r²SCAN gives a thin (110)-oriented layer of CuZnO₂ (~8 Å thick ({110} of the parent tetragonal lattice), outermost Cu replaced by Mg) a max. atomic spin moment ms of 0.626 μ_B.
PBE gives PdRu₃ (111) [#221] (17.5 Å thick film) a workfunction of 5.0 eV.
LDA gives a Si substitutional on Ga (site 2 of 3) in a sheet of GaTe (gallium(II) telluride) (x_Si = 5.56%) a workfunction of 3.7 eV.
PET-OMat-S (machine-learned potential) gives Mn₄SbAs₃ [#187] an incompressibility of 51 GPa.
r²SCAN gives a neutral F vacancy in K₂GeF₆ (potassium fluorogermanate) [#147] (27-atom host supercell, chemical potentials taken from the elemental phases) a formation energy E_f of 5.3 eV.
WC gives a neutral Cd vacancy (6-fold site) in Cd2Mn3O8 [P63mc] (26-atom cell) a total spin magnetic moment of the cell of 16 μ_B and a max. atomic spin moment ms of 2.538 μ_B.
LDA+SOC predicts that 1T-platinum(IV) selenide [#164] has an average DOS within approximately ±0.2 eV of the Fermi level of 0.261 states/eV per atom.
PBEsol predicts that the (010) surface of sinoite (disilicon dinitride oxide) (8.3 Å thick film) has an IP of 6.3 eV.
BLYP gives the (010) surface of TiVSi4 [Amm2] (5.2 Å film) an average DOS within approximately ±0.2 eV of the Fermi level of 0.751 states/eV per atom.
PBEsol gives the (110) surface of LiAlF4 [P-43m] (11.7 Å film) an IP of 9.7 eV.
PBEsol predicts that neutral interstitial H in AlN (aluminium nitride) (supercell size: 36 atoms, chemical potential limit: N-rich) (remark: doubtful: it includes the strain energy of another functional's geometry) has a formation energy E_f of 2.6 eV.
AM05 gives Ti₄GaAl₃ [#47] an average DOS within approximately ±0.4 eV of the Fermi level of 0.872 states/eV per atom.
r²SCAN predicts that Lu₈Te [#189] has an average DOS within approximately ±0.4 eV of the Fermi level of 0.892 states/eV per atom.
LDA predicts that neutral Na on the Nb site (site 2 of 2) in NaLiNb₂O₆ [#146] (40-atom host supercell, chemical potentials taken from the elemental phases) has a formation energy E_f of 13.7 eV.
HSEsol gives YSc₂InN₄ (100) [#139] (11.6 Å thick film) a calculated minimum direct band gap of 2.027 eV.
PET-OMat-S (machine-learned potential) predicts that PtNiGeSi [#25] has an incompressibility of 149 GPa.
r²SCAN+rVV10 gives TaWC (112̄0) [#156] (9.2 Å thick film) a workfunction of 4.1 eV.
WC predicts that InAlSO₂ [#1] has a hole effective mass mh* harmonically averaged over directions of 1.401 mₑ.
HSE06@PBE gives In₂AlP₃ [#44] a calculated minimum direct band gap of 2.121 eV.
PBEsol predicts that fluorite-type platinum dialuminide (111) [#225] (6.8 Å thick film) has a workfunction of 4.2 eV.
vdW-DF2 gives CoPd [#164] an average DOS within approximately ±0.2 eV of the Fermi level of 0.780 states/eV per atom, a ⟨vF⟩ of 3.976 10⁵ m/s, a spin polarization near EF of -58.35 % and a max. atomic spin moment ms of 1.764 μ_B. In the lab, CoPd (phase not stated) shows an ordered moment of 1.97 μB (for Co, neutron diffraction).
PBEsol gives Cs₂SiAsP [#46] a calculated density of 3.960 g/cm3, a mean nearest-neighbour (NN) spacing of 2.794 Å, a unit-cell parameter a of 6.283 Å, a b-axis lattice constant of 14.26 Å, a c-axis length of 7.485 Å and a mean separation ⟨d⟩ between phosphorus and its 2 closest neighbors of 2.287 Å.
LDA predicts that Rb₂Bi₂Al₂O₇ [#164] (remark: doubtful) has a hole effective mass mh* harmonically averaged over directions of 1.892 mₑ.
PBE gives the (10-11) surface of CaZn2Sb2 [P-3m1] (13.8 Å film) a surface energy of 0.3 J/m².